Simulation summary

At the LC-ωPBE level, a Ge dangling bond (backed by two Si and one Ge) near the interface of SiO2 on relaxed Si0.25Ge0.75(001) (1.4 Å into the Si0.25Ge0.75 from interface 1, total charge 0, reaction: Ge• + NH3 → Ge-NH2 + H) (remark: one path at one site in one model; the bonds that change differ from those named; the released atom ends up bonded, not free; an end point may not be fully relaxed; the path dips below its start; the products have a lower arrangement; not checked against measurements) shows an E<sub>FS</sub> − E<sub>IS</sub> of 0.38 eV.

At the HSE06 hybrid DFT level, Sc on Hf's site next to a vacancy of O in HfZrO4 in Pc (polar orthorhombic phase, Hf and Zr in alternate (001) planes, charge +2, spin 1/2, on the O site with 2 Hf and 1 Zr at a mean 2.11 Å, about C1 symmetry, nucleus: Sc with 6 O at 2.05 to 2.24 Å, part of the defect, 2.24 Å from the atom with the most spin) (remark: transition-metal guests' couplings missed their lab check) shows a ⁴⁵Sc isotropic hfc constant of -9.24 MHz and an anisotropic hyperfine constant b of ⁴⁵Sc (A∥ = a + 2b) of 0.95 MHz.

According to optB88-vdW//rev-vdW-DF2, Ni(Me-amd)2 adsorbed on Ni/Si-terminated NiSi(010) (axes b < a < c) (Me-amd: N,N'-dimethylacetamidinate) (remark: the same calculation in rev-vdW-DF2 missed its lab check on binding energies; the surface itself rearranges; some starts fell apart, so it may be short-lived) has a free energy of adsorption with harmonic vibrational contributions at 200 °C and 10 Pa of -3.06 eV, a free energy of adsorption with harmonic vibrational contributions at 300 °C and 10 Pa of -2.70 eV and a free energy of adsorption with harmonic vibrational contributions at 400 °C and 10 Pa of -2.35 eV.

At the RPBE-D3//r2SCAN+rVV10 level, adsorbed MoCl<sub>5</sub> on clean GaN(10-10) (coverage 1.01 per nm², reacted: split into MoCl3 (on Ga and N) and 2 × Cl (on Ga), 2 Mo-Cl bonds opened) (remark: not checked against measurements; other products may be lower) shows a reactive adsorption energy from the gas (negative if exothermic) of -4.76 eV.

According to rev-vdW-DF2, the bond-breaking step CH<sub>3</sub>CNCH<sub>2</sub>* → CH<sub>3</sub>C* + CH<sub>2</sub>N* on the Al/Cu-terminated (101) slab of θ-CuAl<sub>2</sub> (remark: not checked against measurements) has a reaction energy at infinite separation of the adsorbed species of 0.29 eV.

At the r2SCAN+rVV10 level, a loss peak (mostly the O-H stretch of OH bonded to Hf) in the infrared difference spectrum (after less before, reacting groups only, field normal to the surface, 20 cm-1 line width) of the step O-H* + TaCl5 → O-TaCl4* + HCl on hydroxylated m-HfO<sub>2</sub>(-111) (2.3 terminal OH and 2.3 μ-OH per nm²) (1.3 nm² cell) (remark: not checked against measurements; the product may have lower forms) shows a lost infrared intensity, normalised to one cell and quoted for a single line of matching height of 13 km/mol.

At the RPBE//r2SCAN+rVV10 level, the reaction Co(acnac)2* + 2 H* (on O) → Co vacancy holding 2 H + Co(acnac)2(g) (acnac = 4-iminopent-2-en-2-olate) at a top Co atom (originally bonded to 5 O) on clean CoO(100) surface (1.42 nm² cell) (remark: not checked against measurements; a structure isn't fully relaxed; another spin state is close in energy) shows an energy to desorb the etch product of -1.14 eV.

At the rev-vdW-DF2//r2SCAN+rVV10 level, the etch step (*N)2(*NH)Si(OH) + H2O(g) + H2O(g) → (*N)(*NH)Si(OH)2 + *NH + H2O(g) (H2O breaking the Si-N back bond (to *N), with a second H2O as the proton's relay) on β-Si<sub>3</sub>N<sub>4</sub>(0001) (NH<sub>2</sub>: 6.0 nm⁻², NH: 6.0 nm⁻²) (1.50 nm² cell) (remark: not checked against measurements) shows a coadsorption energy E<sub>coads</sub> of both reactant molecules (negative = bound) of -1.01 eV, a ΔE (separated reactants → separated products) of 1.03 eV, a ΔE on going from isolated reactants to isolated products at the preferred site among those tested of 0.14 eV and an E(adsorbed products) − E(separated reactants) of 0.72 eV.

According to HSE06 on r2SCAN geometries, a Zn atom (bonded to 4 O; 3.46 Å from the defect) at an O vacancy (charge 0; the missing O was bonded to 4 Zn; nearest metals Zn at 1.3 Å, Zn at 1.7 Å, Zn at 1.8 Å, Zn at 2.9 Å and Zn at 3.5 Å) in amorphous Ga-Zn mixed oxide with a molar Ga-to-Zn ratio of 1:5 (remark: such values missed their lab check; a learned potential made the glass) has a C_Q (e²qQ/h) of ⁶⁷Zn of 12.9 MHz.

At the harmonic transition-state theory on optB88-vdW//rev-vdW-DF2 level, the loss of one H atom from adsorbed CHC(O)CHCC to the Rh(100) surface, leaving CCCHC(C)O* and H* (remark: the same calculation in rev-vdW-DF2 missed its lab check on barriers) shows a log10 of the rate constant of the forward reaction in s⁻¹ at 200 °C of 7.3, a log10 of the rate constant of the forward reaction in s⁻¹ at 300 °C of 8.5, a log10 of the rate constant of the forward reaction in s⁻¹ at 400 °C of 9.4 and a base-10 logarithm of the per-site reverse rate constant in s⁻¹ at 300 °C and unit coverages of 6.9.

At the RPBE//rev-vdW-DF2 level, the surface reaction CHCCH_ads → CHCC_ads + H_ads on RuAl(110), Al/Ru termination (remark: not checked against measurements) shows a reaction energy at infinite separation of the adsorbed species of -0.22 eV.

At the RPBE level, O diffusion along the coincidence interface of Cu(111) with N-terminated WC-type TaN(0001) (matched at 4:3 surface cells, rotated by 30°, TaN strained by -0.6% and -0.6%) (remark: the same calculation in r2SCAN missed its lab check; an idealized interface) shows an Arrhenius activation energy for diffusion along [-101], including any point-defect formation term of 0.68 eV, an Arrhenius activation energy for diffusion along [1-21], including any point-defect formation term of 0.68 eV, an activation energy difference relative to bulk diffusion, along the easiest direction of 0.21 eV and an effective boundary activation energy with segregation, Q<sub>gb</sub> + E<sub>seg</sub>, minus the bulk activation energy (lowest-Q direction) of -0.14 eV.

At the rev-vdW-DF2 level, the reaction Al(hfac)(CH3)* → Al(CH3)* + hfac* on Al/Cu-terminated η2-CuAl(001) (axes b < c < a) (hfac: hexafluoroacetylacetonate) (remark: this method missed its lab check; a lower path, on which other bonds change too, may exist) shows an activation energy from the adsorbed reactant of 1.95 eV.

At the HSE06 on r2SCAN+rVV10 geometries level, Mg/Ta co-substituted Pca2₁ Hf<sub>0.5</sub>Zr<sub>0.5</sub>O<sub>2</sub> (Mg on 3.12% of cation sites, Ta on 6.25% of cation sites) (stress-free, one quasi-random Zr15Hf14Ta2MgO64 cell, lowest unconstrained path found for polarization reversal in 32 formula units) (remark: not checked against measurements) shows a polarisation switching barrier of 60.9 meV per formula unit.

At the harmonic transition-state theory on rev-vdW-DF2 level, the reaction Ti(N(CH3)2)4* → Ti(CH3NCH2)(N(CH3)2)3* + H* on Si-terminated C54-TiSi2(111) precovered with 8.8 Cl per nm² (1.82 nm² cell) (remark: this method missed its lab check on clean surfaces' barriers; the surface itself rearranges; an adsorbed state may be short-lived; only a state on top of the layer, and a chemisorbed one may have been missed; the layer has a lower arrangement that the search missed; the layer rearranges into a higher form than its reference, and a lower one may exist; may include a further rebuilding of the surface; may be too fast, as any rise to the separated fragments isn't counted) shows a log10 of the rate constant of the forward reaction in s⁻¹ at 200 °C of -7.4, a log10 of the rate constant of the forward reaction in s⁻¹ at 300 °C of -4.6 and a log10 of the rate constant of the forward reaction in s⁻¹ at 400 °C of -2.6.

At the r2SCAN meta-GGA level, a Ga DB (As_2O back-bonded) near Al<sub>2</sub>O<sub>3</sub>/GaAs(001) with Ga termination (0.5 Å into the GaAs from interface 2, the lower cation-terminated (001) face of GaAs against Al2O3, total charge 0, reaction: Ga• + HF → Ga-F + H) (remark: one path at one site in one model; the released atom ends up bonded, not free; the top is that of the reactants' approach, before the bond breaks; not checked against measurements) shows a transition-state energy relative to the isolated neutral dangling bond and gas-phase HF of 0.12 eV.

At the r2SCAN on HSE06 geometries level, the boron–magnesium complex (B<sub>Al</sub>–Mg<sub>Al</sub>) in 2H-aluminium nitride (charge 0, spin 1/2, about Cs symmetry, nucleus: N with 3 Al at 1.89 to 1.90 Å, with the most spin) shows an e²Qq/h (¹⁴N) of 5.61 MHz and a N↑ − N↓ in the atom's Voronoi cell of 0.796 electrons.

According to PBEsol on r2SCAN geometries, the recoil ejection of InBr from the surface of initially bare amorphous InGaZnO4, then modified (O replaced by 2 Br: 3.4 per nm²) (kick along the outward normal to the group InBr as a whole, which has 3 In-O and 2 In-Br bonds to the surface and whose In lies 1.86 Å below the highest atom, 1.16 nm² cell at 0 K) (remark: not checked against measurements; a learned potential made the glass) has an E<sub>removal</sub> (neutral InBr to infinite separation, unrelaxed) of 6.28 eV.

According to r2SCAN+rVV10, the reaction O-H* + O-Al(NMe2)2* → (O)2Al(NMe2)* + HNMe2 (later ligand exchange; following O-H* + Al(NMe2)3 → O-Al(NMe2)2* + HNMe2; the grafted Al is bonded to one O and one OH of the surface) on amorphous SiO<sub>2</sub> with a surface OH density of 4.1 nm⁻² (1.45 nm² cell) (remark: may be largely strain; one patch of a glass that a learned potential made) has an E<sub>HOMO</sub> − E<sub>vac</sub> of the slab after the reaction step with any gaseous product removed of -7.12 eV, a lowest unoccupied eigenvalue of the final-state slab (E<sub>vac</sub> = 0, any gas-phase product removed) of -1.57 eV and a reaction-induced change in the cell's outward surface dipole, with any gaseous byproduct removed, relative to the surface before the step of 0.17 e Å.

At the HSE06 hybrid DFT level, a Si dangling bond (backed by three N) with added Cl near the interface of SiO2 on Si3N4 (model 2) (2.3 Å into the amorphous Si3N4 from interface 1) (remark: one site in one model; the site was built around H, so may be tight; a lower structure may be missing; not checked against measurements) shows an energy required to remove the Cl atom to a free neutral atom at fixed defect charge 0 of 4.19 eV, an E<sub>bind</sub> of Cl (isolated-atom reference, positive = stable against loss of the atom), E<sub>F</sub> at the amorphous Si<sub>3</sub>N<sub>4</sub> VBM of 2.80 eV, a binding energy with respect to atomic Cl (positive = exothermic binding) at E<sub>F</sub> = E<sub>V</sub> + E<sub>g</sub>/2 of amorphous Si<sub>3</sub>N<sub>4</sub> of 4.19 eV and a binding energy E<sub>b</sub> referenced to an isolated Cl atom, positive for a bound state, for the Fermi level at the conduction band minimum of amorphous Si<sub>3</sub>N<sub>4</sub> of 2.43 eV.

According to HSE06 hybrid DFT, the gallium–vacancy complex (Ga<sub>Al</sub>–V<sub>Al</sub>) in theta-aluminum(III) oxide (charge -2, spin 1/2, on the Al site with 4 O at a mean 1.77 Å and the Al site with 4 O at a mean 1.77 Å, about C1 symmetry, nucleus: Ga with 4 O at 1.82 to 1.88 Å, part of the defect, 6.04 Å from the atom with the most spin) (remark: the isotropic part lacks core polarization) has a Fermi contact term for ⁶⁹Ga of -0.01 MHz and a dipolar hyperfine coupling T(⁶⁹Ga) (A∥ = A<sub>iso</sub> + 2T) of 0.07 MHz.

According to HSE06 hybrid DFT, the silver–silicon complex (Ag<sub>Zn</sub>–Si<sub>Zn</sub>) in wurtzite zinc monoxide (charge +2, spin 1/2, about C1 symmetry, nucleus: O with 3 Zn at 1.93 to 2.02 Å and 1 Ag at 2.09 Å, 2.09 Å from the atom with the most spin) has a l = 1 component of the spin population in the atom's PAW sphere of 0.102 electrons.

According to rev-vdW-DF2, the reaction BH2N(C(CH3)(NCH3))(CH3)* → Me-amd* + BH2* on Ru(0001) (Me-amd: N,N'-dimethylacetamidinate) (remark: this method missed its lab check; a lower, chelated state may have been missed) has an activation energy from the adsorbed reactant of 0.95 eV.

According to HSE06 hybrid DFT, Mo on Ge's site in diamond-cubic Ge in Fd-3m (at the measured lattice, charge 0, spin 1, about Td symmetry, nucleus: Mo with 4 Ge at 2.48 to 2.49 Å, part of the defect and with the most spin) (remark: not checked against measurements) has a ⁹⁵Mo nuclear quadrupole coupling constant of 0.00 MHz.

At the RPBE//r2SCAN+rVV10 level, the removal of one surface atom as CO2(g) on initially bare 4H-SiC(11-20), after adsorbing 22.4 O per nm² (1.07 nm² cell) (remark: not checked against measurements; a lower structure may exist; a rebuilt layer, which a real surface needn't reach; an upper bound) shows a removal energy of the most easily removed site found, with surface species providing any ligands of 0.11 eV.

At the rev-vdW-DF2 on r2SCAN+rVV10 geometries level, the reaction Ti-O + NH3 → Ti-NH2 + H-O of one molecule with one Ti-O bond in amorphous SrTiO3 (at one 1.78 Å bond picked as typical, with the attacked Ti bonded to 4 O, and the leaving O to 1 Ti and 3 Sr at angles of 99°, 108° and 133° to the bond) (remark: barely checked against measurements; a learned potential made the glass; other bonds change too; probably about 0.2 eV too low, to judge by coupled cluster on molecules; the search is unsure in glasses with a metal; includes the molecule's move from another atom, where it may react more easily; the attacked bond doesn't fully break) shows a ΔE‡ relative to the molecule's lowest minimum beside the bond of 1.54 eV.

At the DD-PBE0 on HSE06 geometries level, the phosphorus–vacancy complex (P<sub>Si</sub>–V<sub>O</sub>) in zircon (ZrSiO<sub>4</sub>) (charge 0, spin 1/2, about Cs symmetry, nucleus: Si with 4 O at 1.62 to 1.63 Å, 7.3 Å from the atom with the most spin) shows a N↑ − N↓ in the atom's Voronoi cell of 0.002 electrons.

According to harmonic transition-state theory on optB88-vdW//rev-vdW-DF2, the reaction Pt(MeCp)(CH3)2* → Pt(CH3)2* + (MeCp)* on Si-terminated PtSi(011) (axes b < a < c) (remark: the same calculation in rev-vdW-DF2 missed its lab check on barriers) has a log10 of the rate constant of the forward reaction in s⁻¹ at 200 °C of 9.8, a log10 of the rate constant of the forward reaction in s⁻¹ at 300 °C of 10.4 and a log10 of the rate constant of the forward reaction in s⁻¹ at 400 °C of 10.8.

According to HSE06 hybrid DFT, the gallium–zinc complex (Ga<sub>Sn</sub>–Zn<sub>Sn</sub>) in rutile tin(IV) oxide (charge -2, spin 1/2, about Cs symmetry, nucleus: Sn with 6 O at 2.06 to 2.07 Å, 4.82 Å from the atom with the most spin, mean of 2 alike) (remark: the isotropic part lacks core polarization) has a principal ¹¹⁹Sn hyperfine coupling constant of smallest magnitude of 6.82 MHz, a ¹¹⁹Sn hyperfine A-tensor eigenvalue with the second-largest absolute value of 8.88 MHz and an A(¹¹⁹Sn) principal value (largest in magnitude) of 8.94 MHz.

At the r2SCAN with half a core hole level, the mean spectrum of 8 random O atoms in amorphous multicomponent oxide with In, Ga and Zn cations in a mole ratio of 10:1:1 (defect-free, quenched sample 5, 1 eV broadening, energy scale calibrated to ZnO's measured peak) (remark: such values missed their lab check; a learned potential made the glass) shows an oxygen K-edge photoabsorption onset (defined by σ reaching 0.25 Mb) of 531.43 eV, an O K-edge absorption centroid position in the 528–548 eV window of 538.39 eV, an O K-edge XAS peak position (1st of 2 peaks) of 533.5 eV and an energy of the 2nd of 2 peaks in the O K-edge XANES of 538.3 eV.

According to binary-encounter-Bethe (BEB) theory on G0W0 levels//ωB97X-D3(BJ), gaseous RuMeCl3 (name: trichloro(methyl)ruthenium) (remark: not checked against measurements; a ground state's spin is unsure) has an electron-impact TICS at 10 eV of 0.110 Å², an electron-impact TICS at 12 eV of 0.596 Å², an electron-impact TICS at 15 eV of 2.97 Å², an electron-impact TICS at 20 eV of 7.58 Å², an electron-impact TICS at 30 eV of 13.6 Å² and an electron-impact TICS at 50 eV of 18.3 Å².

At the HSE06 hybrid DFT level, the chlorine–gallium complex (Cl<sub>O</sub>–Ga<sub>Zr</sub>) in baddeleyite (zirconium(IV) oxide) (charge -1, spin 1/2, on the O site with 3 Zr at a mean 2.09 Å, about C1 symmetry, nucleus: Zr with 7 O at 2.03 to 2.32 Å, 3.97 Å from the atom with the most spin) (remark: hardly checked against measurements for such a metal; this charge is never the stable one; much of the isotropic part may be the PAW potential's error; the isotropic part is numerically unsure by about 3 MHz; the orbital term is left out, and may be large; the isotropic part lacks core polarization) shows a smallest-magnitude principal value of the ⁹¹Zr hyperfine tensor of 4.27 MHz, an intermediate-magnitude principal value of the ⁹¹Zr hyperfine tensor of 4.75 MHz and a largest-magnitude principal value of the ⁹¹Zr hyperfine tensor of 6.83 MHz.